MnUO4 (manganese uranium oxide) [R-3m]
functional: r²SCAN+U
density: 8.30 g/cm³
experimental value: MnUO4 (Imma): density 7.57 g/cm³ (X-ray density)